Computed values

PBEsol ΔSCF on r2SCAN+rVV10 geometries run on clean (110) surface of molybdenum, C atom (bonded to O and 2 C, and to Mo of the surface) of intact adsorbed acetone, at a coverage of 0.89/nm² (remark: not checked against measurements) finished: core-level C 1s binding-energy shift (relative to C bonded to O and 2 C in gaseous acetone, after adding the adsorbate-free surface's work function) = -3.69 eV
CCSD(T)//PBE0-D3(BJ) run on the gas-phase reaction SiMe3(CF3) → SiMe3 + CF3 finished: bond dissociation enthalpy at 298 K = 390.3 kJ/mol
RPBE//r2SCAN+rVV10 run on fluorinated m-ZrO2(-111) with 18.0 F/nm², reaction Zr(NMe2)3* + F* + Ga(NMe2)3(g) → Zr(NMe2)4* + GaF(NMe2)2(g) at a top Zr atom (originally bonded to already come out onto the surface, 6.4 Å from its site, and has 6 F), with surface reconstruction, 1.33 nm² surface cell (remark: not checked against measurements; a state may be metastable; includes a rearrangement of the surface; the surface has many rebuilt forms, and lower ones may exist; the surface is metastable, as it has a lower form) finished: reaction energy of the ligand's uptake = 1.90 eV
detailed balance with unit sticking on r2SCAN+rVV10//rev-vdW-DF2 run on atomic I on the mixed Hf/N-terminated HfN(100) surface (remark: the same calculation in rev-vdW-DF2 missed its lab check on binding energies; the program warned about an electronic state) finished: log10 of the desorption rate constant in s⁻¹ (200 °C) = -28.9, log10 of the desorption rate constant in s⁻¹ (300 °C) = -21.4, log10 of the desorption rate constant in s⁻¹ (400 °C) = -16.2